First-principles data

Crystal  Case  Theory  Remark  Result
amorphous Si<sub>3</sub>N<sub>4</sub> surface terminated with 4.3 NH<sub>2</sub> and 4.3 NH per nm²  etch step (*N)2(*NH)Si(NH2) + HF(g) + HF(g) → (*N)2SiF(NH2)···*NH2 + HF(g) (HF adding across the Si-N back bond (to *NH), with a second HF as the proton's relay), at the Si that starts bonded to N at 1.71, N at 1.71, N at 1.81 and N at 1.85 Å, 1.16 nm² cell  r2SCAN+rVV10  a proton is already shared or passed in the adsorbed state; one patch of a glass that a learned potential made; one site of one small amorphous model; other bonds change too; the saddle covers only a later part of the step; the surface is metastable, as it has a lower form  ZPE correction to E<sub>a</sub> (adsorbed state → TS) 0.04 eV
clean (001) surface of germanium with 2×1 periodicity  reaction Si3H8(g) → Si3H7* + H* (dissociative adsorption) at neighbouring atoms of two dimers in one row (bare Ge and bare Ge), 2.56 nm² cell  r2SCAN+rVV10  -  zero-point vibrational energy (ZPVE) correction to the barrier height, measured from the adsorbed state -0.08 eV; ZPE correction to the transition state energy, referenced to the separated reactants -0.05 eV; zero-point vibrational energy (ZPVE) correction to the adsorption energy of the reactant before it reacts 0.02 eV; ΔZPE of reaction (separated reactants → product) 0.02 eV
bare Nb(110)  reaction W(CO)6 → W(CO)5* + CO* (dissociative adsorption), 1.23 nm² cell  r2SCAN+rVV10  the saddle covers only a later part of the step; the saddle may be that of another motion  zero-point vibrational energy (ZPVE) correction to the barrier height, measured from the adsorbed state -0.08 eV; ZPE correction to the transition state energy, referenced to the separated reactants -0.17 eV
α-cristobalite SiO<sub>2</sub>(101) surface with 4.9 single silanols/nm²  etch step (*O)2GeF2 + HF(g) + H2O(g) → (*O)GeF3 + *OH + H2O(g) (HF breaking the Ge-O back bond, with H2O as the proton's relay; once the site has reacted with 1 HF; Ge in place of the reacting Si atom), 1.63 nm² cell  r2SCAN+rVV10  the saddle may be that of another motion  ZPE correction to E<sub>a</sub> (adsorbed state → TS) 0.02 eV; zero-point energy correction to the TS energy with respect to the isolated reactants 0.20 eV
α-AlF<sub>3</sub>(01-12) plus one AlF<sub>3</sub> unit  ligand transfer F* + SOCl2 → Cl* + SOFCl, which hands Cl to the added Al atom (originally bonded to 5 F), 1.92 nm² cell  r2SCAN+rVV10  -  ΔZPE of activation from the adsorbed state -0.05 eV; ZPE correction to the transition-state energy (vs. separated reactants) 0.00 eV; ΔZPE_ads (before reaction) 0.04 eV; ZPVE correction to ΔE<sub>rxn</sub> (separated products relative to separated reactants) -0.01 eV
ZnF<sub>2</sub>(110) + 1 ZnF<sub>2</sub> unit  ligand transfer F* + SiHCl(CH3)2 → Cl* + SiHF(CH3)2, which hands Cl to the added Zn atom (originally bonded to 5 F), 1.65 nm² cell  r2SCAN+rVV10  -  ΔZPE of activation from the adsorbed state -0.01 eV; ZPE correction to the transition-state energy (vs. separated reactants) -0.01 eV; ΔZPE_ads (before reaction) 0 eV
bare Al(111) facet  reaction F* + BF2* → BF3 (ligand's removal by a reducing agent's fragment; following BF3 → BF2* + F*; the grafted B is bonded to one Al of the surface), 1.10 nm² cell  r2SCAN+rVV10  -  zero-point energy difference between transition state and initial state -0.01 eV; zero-point vibrational contribution to the energy of reaction to the separated products 0.04 eV
clean GaN(10-10) with one Mg atom substituted at the nearest same-type surface site not bonded to the reaction site  reaction Ga(CH3)3(g) → Ga(CH3)2* + CH3* (dissociative adsorption; Ga(CH3)2 goes to the N atom and CH3 to the Ga atom) at two bonded surface atoms (bare Ga and bare N), 1.32 nm² cell  r2SCAN+rVV10  -  zero-point vibrational energy (ZPVE) correction to the barrier height, measured from the adsorbed state -0.01 eV; ZPE correction to the transition state energy, referenced to the separated reactants 0.04 eV; zero-point vibrational energy (ZPVE) correction to the adsorption energy of the reactant before it reacts 0.05 eV; ΔZPE of reaction (separated reactants → product) 0.05 eV
pristine AlN(10-10)  etch step CH2F2(g) → CH2 (on 1 N) + 2 F (each on 1 Al), with the surface's Al-N formed, and Al-N parted (CH2F2 breaking its C-F bond), 0.93 nm² cell  r2SCAN+rVV10  crowded by its periodic images  ZPE correction to E<sub>a</sub> (adsorbed state → TS) -0.06 eV; zero-point energy correction to the TS energy with respect to the isolated reactants -0.02 eV; zero-point vibrational energy (ZPVE) correction to the pre-reaction adsorption energy 0.03 eV; ΔZPE of reaction, from isolated reactants to product -0.01 eV
hydroxylated monoclinic HfO2(001), with 7.6 bridging OH per nm²  reaction O-H* + O-AlMe2* → (O)2AlMe* + CH4 (later ligand exchange; following O-H* + AlMe3 → O-AlMe2* + CH4; the grafted Al is bonded to two O and one OH of the surface), 1.06 nm² cell  r2SCAN+rVV10  -  ZPE correction to the forward activation energy -0.10 eV
amorphous AlOF  ligand transfer F* + Zn(C2H5)2 → C2H5* + ZnF(C2H5), which hands C2H5 to a top Al atom (originally bonded to 4 F and 2 O), 1.39 nm² cell  r2SCAN+rVV10  one site of one small amorphous model; the starting site has a lower form  ΔZPE of activation from the adsorbed state -0.02 eV; ZPE correction to the transition-state energy (vs. separated reactants) -0.03 eV; ΔZPE_ads (before reaction) 0 eV
bare Co(0001)  etch step CH3Cl(g) → CH3 (on 3 Co) + Cl (on 3 Co) (CH3Cl breaking its C-Cl bond), 0.84 nm² cell  r2SCAN+rVV10  the saddle covers only a later part of the step; the saddle may be that of another motion  ZPE(TS) − ZPE(IS), with IS the start of the reaction path 0.00 eV; ZPE correction to the transition-state energy (vs. separated reactants) -0.07 eV
bare anatase TiO2(101)  reaction Si2Cl6 → SiCl3* + SiCl3* (dissociative adsorption; SiCl3 = trichlorosilyl), 1.16 nm² cell  r2SCAN+rVV10  -  ΔZPE (adsorbed reactants → transition state) -0.01 eV; ZPE correction to the TS energy (relative to separated reactants) -0.01 eV; ΔZPE of adsorption prior to reaction 0.00 eV; ΔZPE of reaction from the separated reactants to the product 0.02 eV
hydroxylated β-Ga2O3(010), with 5.8 terminal OH and 5.8 bridging OH per nm²  reaction O-InMe(dmp)* + H2O → O-In(OH)(dmp)* + CH4 (co-reactant's ligand exchange; following O-H* + InMe2(dmp) → O-InMe(dmp)* + CH4; the grafted In is bonded to two OH of the surface; dmp = 3-dimethylaminopropyl), 1.37 nm² cell  r2SCAN+rVV10  -  zero-point vibrational energy (ZPVE) correction to the barrier height, measured from the adsorbed state -0.15 eV; ZPE correction to the transition state energy, referenced to the separated reactants -0.02 eV; zero-point vibrational energy (ZPVE) correction to the adsorption energy of the reactant before it reacts 0.13 eV; ZPE(separated products) − ZPE(separated reactants) 0.02 eV
otherwise clean 2×2-reconstructed InP(111)A  reaction C2H5* + H* → C2H6(g) (recombinative desorption) at two bonded surface atoms (In-C2H5 and P-H), 1.80 nm² cell  r2SCAN+rVV10  -  zero-point energy difference between transition state and initial state -0.09 eV; zero-point vibrational contribution to the energy of reaction to the separated products 0.06 eV
Si(100)-(2×1), with one H on each dimer atom  etch step (*Si)2(*SiH)SiH + HCl(g) → (*Si)2SiHCl + *SiH2 (HCl breaking the Si-Si dimer bond; doped with P; P in place of a subsurface Si, two bonds from the site), 1.18 nm² cell  r2SCAN+rVV10  a state is metallic, and so sensitive to the k-mesh  ZPE correction to E<sub>a</sub> (adsorbed state → TS) -0.14 eV